DFT results

Hf3TiN4 (Pm-3m) by r2SCAN → atomic volume 11.2 A^3/atom
InCo4Ti (F-43m) by r2SCAN → real part of the dielectric function at 633 nm -4.9, imaginary part of the dielectric function at 633 nm 26
Ba3AcSb3 (Cc) by r²SCAN+rVV10 → atomic volume 39.6 A^3/atom
C5H7Cl2N5 (Pnma) by r²SCAN+rVV10 → average C Bader charge 1.04 e, average H Bader charge 0.43 e, average N Bader charge -1.34 e, average Cl Bader charge -0.77 e
Al2MnNb (P4/mmm) by r2SCAN → atomic volume 15.3 A^3/atom
ordered CaPd2Ge0.5Si0.5 (P-3m1) by r2SCAN → real part of the dielectric function at 633 nm -5.5, imaginary part of the dielectric function at 633 nm 4.3
TlVO2F2 (P21/m) by r2SCAN → r2SCAN band gap without spin-orbit coupling 1.96 eV
PuAgSe2 (P-42_1m) by r²SCAN+rVV10 → atomic volume 25.4 A^3/atom
Ba2Cd2Sb3 (C2/m), 121Sb Mössbauer spectrum by r²SCAN+rVV10 → ⟨δ⟩ relative to InSb 0.56 mm/s
Mg5HfPd4 (P4/mmm) by r2SCAN → formation energy per atom -0.53 eV/atom
Pt4TiHf2Sb4 (I-42m) by r2SCAN → formation energy per atom -0.93 eV/atom
Ir3TiCa2Ge4 (P-4m2) by r2SCAN → shear modulus μ 31.2 GPa, E-modulus 86.6 GPa, Poisson's ratio 0.39, mass per unit volume 9.00 g/cm^3, bulk modulus (K) 125 GPa, A_U 0.48